First-principles data

- RhY2Si3 (P6_3/mmc): vdW-DF3-opt2 (remark: doubtful: it includes the strain energy of another functional's geometry) formation enthalpy -0.95 eV/atom
- Cu2Al2Ti (R-3m): WC (remark: doubtful: it includes the strain energy of another functional's geometry) formation enthalpy -0.19 eV/atom
- La2S3 (Fddd): DFT-PBEsol formation enthalpy -2.10 eV/atom [experiment: La2S3 (Ce2S3 type, I-43d): formation enthalpy = -292 kcal/mol (298 K)]
- Sr2SiGeH12 (R-3m): RPA@r2SCAN formation enthalpy -0.15 eV/atom
- Sc2SbSe (P-6m2): DFT (LDA) (remark: doubtful: it includes the strain energy of another functional's geometry) formation enthalpy -1.37 eV/atom
- Pd7Cu2 (P-31m): hybrid DFT (HSE06) formation enthalpy -0.10 eV/atom
- Cu2Y3 (Cmmm): DFT-PBEsol formation enthalpy -0.16 eV/atom
- IrMn3Ti4 (Pmmm): SevenNet-0 (machine-learned potential) formation enthalpy -0.52 eV/atom
- La2Sc2Bi2P (I4/mmm): hybrid DFT (HSE06) (remark: doubtful: it includes the strain energy of another functional's geometry) formation enthalpy -1.18 eV/atom
- Hf4IrAuSi4 (P4/m): MACE-MPA-0 (machine-learned potential) formation enthalpy -0.78 eV/atom
- ZnHgMg2S4 (P3m1): DFT-PBEsol formation enthalpy -0.95 eV/atom
- Ru2CuO6 (P42/mnm): vdW-DF (remark: doubtful: it includes the strain energy of another functional's geometry) formation enthalpy -1.03 eV/atom
- Zr3Ga3Al (C2/m): r2SCAN+D3(BJ)-ATM (remark: doubtful: it includes the strain energy of another functional's geometry) formation enthalpy -0.70 eV/atom
- Rh3MgB (Pm-3m): DFT-PBEsol formation enthalpy -0.37 eV/atom
- In3SbTe2 (Immm): r2SCAN+SOC (remark: doubtful: it includes the strain energy of another functional's geometry) formation enthalpy -0.31 eV/atom
- Zn3FeSc4 (P4/mmm): hybrid DFT (HSE06) (remark: doubtful: it includes the strain energy of another functional's geometry) formation enthalpy -0.21 eV/atom
- Cu3NiCo3 (Imm2): DFT-PBEsol formation enthalpy 0.05 eV/atom
- Sc4AsTeSe3 (Cm): hybrid DFT (HSE06) formation enthalpy -1.66 eV/atom
- Cd3MgTe2Se2 (Cmm2): DFT (LDA) formation enthalpy -0.58 eV/atom
- SnLa2O5 (Pbam): SevenNet-0 (machine-learned potential) formation enthalpy -2.80 eV/atom
- InCuAu2 (I4/mmm): DFT-PBEsol formation enthalpy -0.10 eV/atom
- CdGeO3 ilmenite: AM05 formation enthalpy -1.53 eV/atom
- In4Rh3 (R-3m): PET-OMat-S (machine-learned potential) formation enthalpy -0.38 eV/atom
- Co2Fe2SiGe (Pmn2_1): optB86b-vdW (remark: doubtful: it includes the strain energy of another functional's geometry) formation enthalpy -0.24 eV/atom
- PtCoLa2Ge4 (Amm2): SevenNet-0 (machine-learned potential) formation enthalpy -0.84 eV/atom
- ZrCu2SSeTe (C2/m): PET-OMAD-S+D3(BJ) (machine-learned potential) formation enthalpy -0.70 eV/atom
- BiCu6SbSe8 (Amm2): OFR2 (remark: doubtful: it includes the strain energy of another functional's geometry) formation enthalpy -0.16 eV/atom
- AlZn2Y2 (P4/mbm): hybrid DFT (HSE06) (remark: doubtful: it includes the strain energy of another functional's geometry) formation enthalpy -0.43 eV/atom
- Zr2VCu3 (R-3m): hybrid DFT (HSE06) formation enthalpy -0.07 eV/atom
- Al3CuInMg2Ge2 (Amm2): DFT-PBEsol formation enthalpy -0.10 eV/atom
- Ga2Al2InP3As2 (Cm): PET-MAD-S 1.6 (machine-learned potential) formation enthalpy -0.53 eV/atom
- MgCa2Sr2 (I4/mmm): r2SCAN+SOC formation enthalpy -0.01 eV/atom